Simulation summary

## Cd3Hg3SSe5 [P3m1, trigonal]
PET-OMat-S (machine-learned potential) results
elastic stiffness c44: 13.26 GPa
Voigt-Reuss-Hill Poisson ratio ν_VRH: 0.348
polycrystalline longitudinal sound velocity: 3.174 km s⁻¹
S-wave velocity of the polycrystalline material: 1.534 km s⁻¹
Debye temperature from elastic wave velocities: 165.7 K